{"compound": "aqueous cleavage of the Si-N bond of Si(NH2)2(OH)-NHSiH3 (a cluster model of silicon nitride) by water (helped by acetic acid)", "system": "associative pathway, 3 additional explicit waters, etchant concentration 1 mol/L", "method": "LC-ωPBE-D3(BJ)/SMD//B3LYP-D4", "remark": "this method missed its lab check; the change with temperature is unreliable; probably overstates the barrier, as another protonated group would leave first; ωB97M-V's Si-N barriers are far below those from measured etch rates", "base-10 logarithm of the per-bond Eyring rate in s⁻¹ at 80 °C and an etchant concentration of 1 mol L⁻¹": 7.0}
{"compound": "aqueous Si(CH₃)₂(NH₂)-NHSiH₃ + OH⁻ reaction (Si–N cleavage, SiCN cluster model)", "system": "associative pathway, 3 additional explicit waters, etchant concentration 1 mol/L", "method": "ωB97M-V/C-PCM//B3LYP-D4", "remark": "this method missed its lab check; the change with temperature is unreliable; ωB97M-V's Si-N barriers are far below those from measured etch rates", "base-10 logarithm of the per-bond Eyring rate in s⁻¹ at 80 °C and an etchant concentration of 1 mol L⁻¹": -2.6}
{"compound": "aqueous cleavage of the Si-N bond of Si(NH2)2-NH in the ring Si(NH2)2NH(SiH2NH) (a cluster model of silicon nitride) by F⁻", "system": "associative pathway, 3 additional explicit waters, etchant concentration 1 mol/L", "method": "r²SCAN-D4/SMD//B3LYP-D4", "remark": "this method missed its lab check; the change with temperature is unreliable; ωB97M-V's Si-N barriers are far below those from measured etch rates", "base-10 logarithm of the per-bond Eyring rate in s⁻¹ at 80 °C and an etchant concentration of 1 mol L⁻¹": 3.8}
{"compound": "the aqueous cleavage of the Si-O bond of Si(OH)F2-OSiH3 (a cluster model of SiO2) by F⁻", "system": "1 further explicit water, etchant at 1 mol/L, associative path", "method": "r²SCAN-D4/SMD//B3LYP-D4", "remark": "this method missed its lab check; the change with temperature is unreliable; with so few waters the separated reactants lie too high, so the etchant seems too reactive", "base-10 logarithm of the per-bond Eyring rate in s⁻¹ at 80 °C and an etchant concentration of 1 mol L⁻¹": 2.2}
{"compound": "AcOOH-mediated oxidation of the silicon model compound SiF₃–Si(SiH₃)₃ at its Si–Si bond in water", "system": "1 M etchant, +3 explicit H2O, multi-step oxidation", "method": "PBE0-D3(BJ)/SMD//B3LYP-D4", "remark": "this method missed its lab check; the change with temperature is unreliable", "base-10 logarithm of the per-bond Eyring rate in s⁻¹ at 80 °C and an etchant concentration of 1 mol L⁻¹": 5.7}
{"compound": "aqueous-phase oxidation of the silicon–germanium bond in SiH₂(GeH₃)-GeH₃ (a model cluster for SiGe) using H₂O₂ as the oxidant along with NH₃", "system": "multi-step oxidation pathway, 3 extra explicit waters, 1 mol L⁻¹ pre-associated etchant", "method": "ωB97M-V/C-PCM//B3LYP-D4", "remark": "this method missed its lab check; the change with temperature is unreliable; ωB97M-V's barriers for Ge and SiGe are far above those from measured etch rates", "decadic logarithm of the Eyring–Polanyi rate per bond in s⁻¹ at 80 °C with the pre-formed etchant complex at 1 mol dm⁻³": -3.2}
{"compound": "aqueous cleavage of the Si-O bond of Si(OH)2(O⁻)-OSiH3 (a cluster model of SiO2 in an alkali) by H3PO4", "system": "associative pathway, 3 additional explicit waters, etchant concentration 1 mol/L", "method": "ωB97M-V/C-PCM//B3LYP-D4", "remark": "this method missed its lab check; the change with temperature is unreliable", "base-10 logarithm of the per-bond Eyring rate in s⁻¹ at 80 °C and an etchant concentration of 1 mol L⁻¹": 2.4, "base-10 logarithm of the per-bond Eyring rate in s⁻¹ at 160 °C and an etchant concentration of 1 mol L⁻¹": 4.1}
{"compound": "aqueous cleavage of the Si-O bond of Si(C3H7)(OH)2-OSiH3 (a cluster model of a low-k film or a silane's monolayer) by F⁻", "system": "associative pathway, 3 additional explicit waters, etchant concentration 1 mol/L", "method": "PBE0-D3(BJ)/SMD//B3LYP-D4", "remark": "this method missed its lab check; the change with temperature is unreliable", "base-10 logarithm of the per-bond Eyring rate in s⁻¹ at 80 °C and an etchant concentration of 1 mol L⁻¹": 0.6}
{"compound": "the aqueous cleavage of the Hf-O bond of Hf(OH)3-OSi(OH)3 (a cluster model of a silicate of Hf) by OH⁻", "system": "3 further explicit waters, etchant at 1 mol/L, hydrolysis", "method": "PBE0-D3(BJ)/SMD//B3LYP-D4", "remark": "this method missed its lab check; the change with temperature is unreliable; the metal has fewer neighbors than in many solids, so may react far more easily than its film; the metal may hold too few waters; ωB97M-V's barriers on metals are below measured ones; forms with a further bridge, which can be much lower, were left out", "base-10 logarithm of the per-bond Eyring rate in s⁻¹ at 80 °C and an etchant concentration of 1 mol L⁻¹": 5.9}
{"compound": "rupture of the Si–N linkage of the SiF₂-NH moiety in a ring-shaped silicon nitride model cluster, SiF₂NH(SiH₂NH)₂, by the HF₂⁻ ion in water", "system": "associative pathway, 3 additional explicit waters, etchant concentration 1 mol/L", "method": "PBE0-D3(BJ)/SMD//B3LYP-D4", "remark": "this method missed its lab check; the change with temperature is unreliable; ωB97M-V's Si-N barriers are far below those from measured etch rates", "base-10 logarithm of the per-bond Eyring rate in s⁻¹ at 80 °C and an etchant concentration of 1 mol L⁻¹": 0.9}
{"compound": "aqueous cleavage of the Si-C bond of Si(OH)3-C≡CH (a cluster model of a low-k film, as made or after a plasma) by HF2⁻", "system": "associative pathway, 3 additional explicit waters, etchant concentration 1 mol/L", "method": "PBE0-D3(BJ)/SMD//B3LYP-D4", "remark": "this method missed its lab check; the change with temperature is unreliable; B3LYP-D4 and ωB97M-V disagree, so the saddle may be misplaced", "base-10 logarithm of the per-bond Eyring rate in s⁻¹ at 80 °C and an etchant concentration of 1 mol L⁻¹": 2.4}
{"compound": "the aqueous cleavage of the Al-N bond of Al(OH)2(H2O)-NHAl(OH)2(H2O) (a cluster model of AlN) by H2SO4", "system": "3 further explicit waters, etchant at 1 mol/L, its parts already together, a path on which the metal first binds the new group", "method": "r²SCAN-D4/SMD//B3LYP-D4", "remark": "this method missed its lab check; the change with temperature is unreliable; the metal has fewer neighbors than in many solids, so may react far more easily than its film; the metal may hold too few waters; ωB97M-V's barriers on metals are below measured ones; forms with a further bridge, which can be much lower, were left out", "decadic logarithm of the Eyring–Polanyi rate per bond in s⁻¹ at 80 °C with the pre-formed etchant complex at 1 mol dm⁻³": 0.1, "decadic logarithm of the Eyring–Polanyi rate per bond in s⁻¹ at 160 °C with the pre-formed etchant complex at 1 mol dm⁻³": 2.7}
{"compound": "Ge–Ge scission by F⁻ in aqueous media (germanium modeled as the Ge(GeH₃)₂F–GeH₃ cluster)", "system": "associative pathway, 3 additional explicit waters, etchant concentration 1 mol/L", "method": "LC-ωPBE-D3(BJ)/SMD//B3LYP-D4", "remark": "this method missed its lab check; the change with temperature is unreliable; ωB97M-V's barriers for Ge and SiGe are far above those from measured etch rates", "base-10 logarithm of the per-bond Eyring rate in s⁻¹ at 80 °C and an etchant concentration of 1 mol L⁻¹": -10.7}
{"compound": "the aqueous cleavage of the B-N bond of B(OH)2-NHSiH3 (a cluster model of SiBN) by acid hydrolysis with H3O⁺", "system": "3 further explicit waters, etchant at 1 mol/L, associative path", "method": "PBE0-D3(BJ)/SMD//B3LYP-D4", "remark": "this method missed its lab check; the change with temperature is unreliable", "base-10 logarithm of the per-bond Eyring rate in s⁻¹ at 80 °C and an etchant concentration of 1 mol L⁻¹": 3.4, "base-10 logarithm of the per-bond Eyring rate in s⁻¹ at 160 °C and an etchant concentration of 1 mol L⁻¹": 3.5}
{"compound": "aqueous cleavage of the Si-C bond of Si(OH)3-CH2OH (a cluster model of a low-k film, as made or after a plasma) by water", "system": "model with 3 extra explicit waters, reacting associatively in pure water", "method": "ωB97M-V/C-PCM//B3LYP-D4", "remark": "this method missed its lab check; the change with temperature is unreliable", "log10(k_Eyring/s⁻¹) per bond at 80 °C in pure water": -13.2, "log10(k_Eyring/s⁻¹) per bond at 160 °C in pure water": -10.1}
{"compound": "F⁻-induced Si–N bond scission in the SiCN model cluster Si(NH₂)₃-NHSi(CH₃)₃ in water", "system": "associative pathway, 3 additional explicit waters, etchant concentration 1 mol/L", "method": "r²SCAN-D4/SMD//B3LYP-D4", "remark": "this method missed its lab check; the change with temperature is unreliable; ωB97M-V's Si-N barriers are far below those from measured etch rates", "base-10 logarithm of the per-bond Eyring rate in s⁻¹ at 80 °C and an etchant concentration of 1 mol L⁻¹": 0.6}
{"compound": "OH⁻-induced rupture of the Si–C bond of Si(OH)₃-CH₂SiH₃ (a molecular model of SiC or SiCO) in aqueous media", "system": "associative pathway, 3 additional explicit waters, etchant concentration 1 mol/L", "method": "PBE0-D3(BJ)/SMD//B3LYP-D4", "remark": "this method missed its lab check; the change with temperature is unreliable", "base-10 logarithm of the per-bond Eyring rate in s⁻¹ at 80 °C and an etchant concentration of 1 mol L⁻¹": -2.6}
{"compound": "the aqueous cleavage of the Si-C bond of Si(OSiH3)3-CH3 (a cluster model of a low-k organosilicate) by OH⁻", "system": "3 further explicit waters, etchant at 1 mol/L, associative path", "method": "ωB97M-V/C-PCM//B3LYP-D4", "remark": "this method missed its lab check; the change with temperature is unreliable; B3LYP-D4 and ωB97M-V disagree, so the saddle may be misplaced", "base-10 logarithm of the per-bond Eyring rate in s⁻¹ at 80 °C and an etchant concentration of 1 mol L⁻¹": -8.3}
{"compound": "aqueous-phase hydrolysis of the Si–O linkage in Si(CH₃)(OH)₂-OSi(OH)₃, a cluster mimicking a low-dielectric-constant organosilicate, with the assistance of H₃PO₄", "system": "extra explicit H2O: 3, etchant: 1 mol/L, pathway: direct, no adduct", "method": "PBE0-D3(BJ)/SMD//B3LYP-D4", "remark": "this method missed its lab check; the change with temperature is unreliable", "base-10 logarithm of the per-bond Eyring rate in s⁻¹ at 80 °C and an etchant concentration of 1 mol L⁻¹": -1.0, "base-10 logarithm of the per-bond Eyring rate in s⁻¹ at 160 °C and an etchant concentration of 1 mol L⁻¹": -0.7}
{"compound": "OH⁻-induced B–F cleavage of the [BF₃-F]⁻ anion in water", "system": "extra explicit H2O: 3, etchant: 1 mol/L, pathway: direct, no adduct", "method": "PBE0-D3(BJ)/SMD//B3LYP-D4", "remark": "this method missed its lab check; the change with temperature is unreliable; continuum solvation is poor at so high a charge", "base-10 logarithm of the per-bond Eyring rate in s⁻¹ at 80 °C and an etchant concentration of 1 mol L⁻¹": -17.9}
{"compound": "the aqueous cleavage of the Si-N bond of Si(NHSiH3)2F-NHSiH3 (a cluster model of silicon nitride) by HF with H3O⁺", "system": "3 further explicit waters, etchant at 1 mol/L, its parts already together, associative path", "method": "LC-ωPBE-D3(BJ)/SMD//B3LYP-D4", "remark": "this method missed its lab check; the change with temperature is unreliable; ωB97M-V's Si-N barriers are far below those from measured etch rates", "decadic logarithm of the Eyring–Polanyi rate per bond in s⁻¹ at 80 °C with the pre-formed etchant complex at 1 mol dm⁻³": 6.4}
{"compound": "aqueous cleavage of the Sn-O bond of Sn(OH)3-OSn(OH)2CH3 (a cluster model of a tin-oxo resist) by HF2⁻", "system": "3 added explicit waters, c(etchant) = 1 mol/L, via initial addition of the new group to the metal", "method": "ωB97M-V/C-PCM//B3LYP-D4", "remark": "this method missed its lab check; the change with temperature is unreliable; another path, with a much lower barrier, may be taken instead; the metal has fewer neighbors than in many solids, so may react far more easily than its film; the metal may hold too few waters; ωB97M-V's barriers on metals are below measured ones; forms with a further bridge, which can be much lower, were left out", "base-10 logarithm of the per-bond Eyring rate in s⁻¹ at 80 °C and an etchant concentration of 1 mol L⁻¹": 6.8}
{"compound": "the aqueous cleavage of the Si-O bond of Si(OSiH3)(OH)2-OSiH3 (a cluster model of SiO2) by F⁻ with NH4⁺", "system": "3 further explicit waters, etchant at 1 mol/L, its parts already together, associative path", "method": "ωB97M-V/C-PCM//B3LYP-D4", "remark": "this method missed its lab check; the change with temperature is unreliable", "decadic logarithm of the Eyring–Polanyi rate per bond in s⁻¹ at 80 °C with the pre-formed etchant complex at 1 mol dm⁻³": 1.5}
{"compound": "NH₃-assisted hydrolysis of the Si–N bond in the silicon nitride cluster model Si(NHSiH₃)₂(OH)-NHSiH₃ in aqueous solution", "system": "associative pathway, 3 additional explicit waters, etchant concentration 1 mol/L", "method": "r²SCAN-D4/SMD//B3LYP-D4", "remark": "this method missed its lab check; the change with temperature is unreliable; ωB97M-V's Si-N barriers are far below those from measured etch rates", "base-10 logarithm of the per-bond Eyring rate in s⁻¹ at 80 °C and an etchant concentration of 1 mol L⁻¹": 2.7}